Computed values

BaCa(O2)2 (P-1), no spin / PBE0 / volume 14.8 Å³/atom
K2ZrO4 (Pbcn) / an optimally tuned hybrid (PBE-based, with a spin-orbit correction) / calculated excess of the least direct gap over the band gap, by the optimally tuned hybrid 0.00 eV
CaTa2O4 (Pbcm), (001) surface / DFT-r2SCAN (remark: may be polar) / surface energy 1.83 J/m2
Li11(PO4)4 (P21/m) / DFT-r2SCAN / density 2.40 g/cm³ / energy above competing phases 40 meV/atom / cohesive energy 4.96 eV/atom
CsCl-type MnV, (210) slab / DFT-r2SCAN / surface energy 2.42 J/m2
ScNa3Br6 (P21/c) / r2SCAN+rVV10 / net magnetic moment 0.00 μB/atom
Al8Mn5 (I4/m) / DFT-r2SCAN / largest atomic moment 2.97 μB / magnetisation 0.89 T / size of the spin polarisation at Fermi level 38 % / lead of parallel spins over the best other order 18 meV per magnetic atom
Al4ZnBaSi2 (P4/mmm) / DFT-PBEsol / density 3.79 g/cm³ / energy above competing phases 40 meV/atom / states at Fermi level 0.25 per eV per atom
Sr2LiSiH (P63/mmc) / HSEsol / net magnetic moment 0.00 μB/atom
Ni(NO3)2 (P-1) / r2SCAN+U+rVV10 / bulk modulus 19 GPa
FeB (I41/amd), (001) surface / DFT-r2SCAN / work function 4.50 eV; vs measured: FeB (Pnma): work function = 3.6 eV
TaCa2SbO7 (C2/m) / DFT-HSE06 / calculated least direct gap 3.00 eV
Pt2Ru5Zr4Hf2 (P4/m) / DFT-r2SCAN / formation energy -0.76 eV/atom
Zr10Hf5YO29F (P1) / DFT-r2SCAN / bulk modulus 155 GPa
Cu5KSi3 (Cmcm), (001) slab / DFT-r2SCAN / surface energy 0.81 J/m2
BeZnMgTe3 (Cc) / r2SCAN+rVV10 / net magnetic moment 0.00 μB/atom